DFT results

Calculations on the gas-phase dissociative ionization e⁻ + RuF2(OH) → RuF(OH) + F⁺ + 2 e⁻ with ωB97M-V//ωB97X-D3(BJ) (remark: not checked against measurements) yield a thermochemical threshold at 0 K of 20.95 eV. Calculations on the gas-phase dissociative ionization e⁻ + Ru(EtCp) → Ru + EtCp⁺ + 2 e⁻ with CCSD(T)//ωB97X-D3(BJ) (remark: not checked against measurements; some of this molecule's thresholds have a large triples correction; an atom's spin-orbit lowering may be too small; a ground state's spin is unsure) yield a thermochemical threshold at 0 K of 11.44 eV. With ωB97M-V//ωB97X-D3(BJ), we obtain for the gas-phase dissociative electron attachment e⁻ + AsH(CF3) → As(CF3) + H⁻ (remark: not checked against measurements) a thermochemical threshold at 0 K of 2.18 eV. With CCSD(T)//ωB97X-D3(BJ), we obtain for the gas-phase dissociative electron attachment e⁻ + SiMe3(NCO) → SiMe3 + NCO⁻ (remark: not checked against measurements) a thermochemical threshold at 0 K of 1.81 eV. Calculations on the gas-phase dissociative electron attachment e⁻ + HfCl2(OMe) → HfCl(OMe)⁻ + Cl with CCSD(T)//ωB97X-D3(BJ) (remark: not checked against measurements) yield a thermochemical threshold at 0 K of 4.30 eV. Calculations on the gas-phase dissociative ionization e⁻ + PMe → P⁺ + CH3 + 2 e⁻ with ωB97M-V//ωB97X-D3(BJ) (remark: not checked against measurements) yield a thermochemical threshold at 0 K of 13.04 eV. Calculations on dissociative ionization of gaseous CFCl₂Br into CCl₂Br + F⁺ + 2 e⁻ by electron impact with CCSD(T)//ωB97X-D3(BJ) yield a thermochemical threshold at 0 K of 21.79 eV. With PBE0-D3(BJ)//ωB97X-D3(BJ), we obtain for the gas-phase dissociative electron attachment e⁻ + Si(NMe2)(OMe)3 → Si(OMe)3⁻ + NMe2 (remark: not checked against measurements) a thermochemical threshold at 0 K of 2.85 eV. With CCSD(T)//ωB97X-D3(BJ), we obtain for the gas-phase dissociative ionization e⁻ + MoCl2(OEt) → MoCl(OEt) + Cl⁺ + 2 e⁻ (remark: not checked against measurements) a thermochemical threshold at 0 K of 17.11 eV. Calculations on the Rh(OH)₂⁻ + O dissociation channel of electron attachment to an isolated RhO(OH)₂ molecule with r²SCAN-D4//ωB97X-D3(BJ) (remark: not checked against measurements) yield a thermochemical threshold at 0 K of 2.60 eV. Calculations on the gas-phase dissociative electron attachment e⁻ + AsPhCl2 → AsPhCl + Cl⁻ with ωB97M-V//ωB97X-D3(BJ) (remark: not checked against measurements) yield a thermochemical threshold at 0 K of -0.39 eV. Calculations on the gas-phase dissociative electron attachment e⁻ + Mg(O2CH)2 → Mg(O2CH)⁻ + O2CH with CCSD(T)//ωB97X-D3(BJ) (remark: not checked against measurements) yield a thermochemical threshold at 0 K of 4.76 eV. With B2GP-PLYP-D3(BJ)//ωB97X-D3(BJ), we obtain for the gas-phase dissociative ionization e⁻ + TaF4(OtBu) → TaF3(OtBu)⁺ + F + 2 e⁻ (remark: not checked against measurements) a thermochemical threshold at 0 K of 12.33 eV. Calculations on the gas-phase ion-pair dissociation e⁻ + ZrHF → ZrF⁺ + H⁻ + e⁻ with CCSD(T)//ωB97X-D3(BJ) (remark: not checked against measurements) yield a thermochemical threshold at 0 K of 8.97 eV. Calculations on the gas-phase dissociative electron attachment e⁻ + GaMeF → GaF + CH3⁻ with r²SCAN-D4//ωB97X-D3(BJ) (remark: not checked against measurements) yield a thermochemical threshold at 0 K of 0.88 eV. With PBE0-D3(BJ)//ωB97X-D3(BJ), we obtain for the gas-phase EI fragmentation pathway TaCl₅(CO) + e⁻ → [TaCl₅]⁺ + CO + 2e⁻ (remark: not checked against measurements) a thermochemical threshold at 0 K of 10.58 eV. Calculations on the gas-phase dissociative ionization e⁻ + TaCl5(thf) → TaCl4(thf) + Cl⁺ + 2 e⁻ (thf: tetrahydrofuran) with ωB97M-V//ωB97X-D3(BJ) (remark: not checked against measurements) yield a thermochemical threshold at 0 K of 16.56 eV. Calculations on dissociative ionization of gaseous GeHF₂ into GeHF + F⁺ + 2 e⁻ by electron impact with PBE0-D3(BJ)//ωB97X-D3(BJ) (remark: not checked against measurements) yield a thermochemical threshold at 0 K of 21.26 eV. With PBE0-D3(BJ)//ωB97X-D3(BJ), we obtain for the gas-phase ion-pair dissociation e⁻ + CBr₂I₂ → CBrI₂⁺ + Br⁻ + e⁻ (remark: not checked against measurements) a thermochemical threshold at 0 K of 6.44 eV. With PBE0-D3(BJ)//ωB97X-D3(BJ), we obtain for dissociative ionization of gas-phase HfS₂ by electron impact to give HfS⁺ + S + 2e⁻ (remark: not checked against measurements) a thermochemical threshold at 0 K of 12.18 eV. With r²SCAN-D4//ωB97X-D3(BJ), we obtain for the gas-phase dissociative electron attachment e⁻ + SO → S⁻ + O (remark: not checked against measurements) a thermochemical threshold at 0 K of 3.52 eV. With CCSD(T)//ωB97X-D3(BJ), we obtain for the gas-phase dissociative ionization e⁻ + Hdmpd → (CH3)2CCHCCH2 + CH3⁺ + 2 e⁻ (parent molecule: 2,4-dimethyl-1,3-pentadiene) a thermochemical threshold at 0 K of 13.54 eV. Calculations on the gas-phase dissociative electron attachment e⁻ + CClI3 → CI3 + Cl⁻ with r²SCAN-D4//ωB97X-D3(BJ) (remark: not checked against measurements) yield a thermochemical threshold at 0 K of -0.97 eV. Calculations on the gas-phase ion-pair formation e⁻ + Hf(SiH3)(OMe)3 → Hf(OMe)3⁺ + SiH3⁻ + e⁻ with r²SCAN-D4//ωB97X-D3(BJ) (remark: not checked against measurements) yield a thermochemical threshold at 0 K of 7.44 eV. Calculations on dissociative ionization of gas-phase YCl₂(NCO) by electron impact to give YCl(NCO)⁺ + Cl + 2e⁻ with B2GP-PLYP-D3(BJ)//ωB97X-D3(BJ) (remark: not checked against measurements) yield a thermochemical threshold at 0 K of 11.74 eV. Calculations on dissociative ionization of gaseous GeOI into GeI + O⁺ + 2 e⁻ by electron impact with PBE0-D3(BJ)//ωB97X-D3(BJ) (remark: not checked against measurements) yield a thermochemical threshold at 0 K of 17.89 eV. With B2GP-PLYP-D3(BJ)//ωB97X-D3(BJ), we obtain for the TaHF₂⁻ + F dissociation channel of electron attachment to an isolated TaHF₃ molecule (remark: not checked against measurements) a thermochemical threshold at 0 K of 5.17 eV. With PBE0-D3(BJ)//ωB97X-D3(BJ), we obtain for the gas-phase ion-pair formation e⁻ + Ti(CH2SiMe3)Cl3 → Ti(CH2SiMe3)Cl2⁺ (rearranged) + Cl⁻ + e⁻ (remark: not checked against measurements) a thermochemical threshold at 0 K of 7.34 eV. Calculations on the electron-induced dipolar dissociation of gaseous CrS₃ into S⁻ and rearranged CrS₂⁺ with B2GP-PLYP-D3(BJ)//ωB97X-D3(BJ) (remark: not checked against measurements) yield a thermochemical threshold at 0 K of 7.85 eV. Calculations on the gas-phase ion-pair formation e⁻ + GaH2(NEtMe) → GaH(NEtMe)⁺ + H⁻ + e⁻ with r²SCAN-D4//ωB97X-D3(BJ) (remark: not checked against measurements) yield a thermochemical threshold at 0 K of 9.04 eV. Calculations on the gas-phase dissociative ionization e⁻ + ZnH(CF3) → ZnH⁺ + CF3 + 2 e⁻ with B2GP-PLYP-D3(BJ)//ωB97X-D3(BJ) (remark: not checked against measurements) yield a thermochemical threshold at 0 K of 10.96 eV. Calculations on the electron-induced fragmentation of a free Se(CF₃) molecule into a singly charged selenium cation, neutral CF₃ and 2 outgoing electrons with B2GP-PLYP-D3(BJ)//ωB97X-D3(BJ) (remark: not checked against measurements) yield a thermochemical threshold at 0 K of 12.15 eV.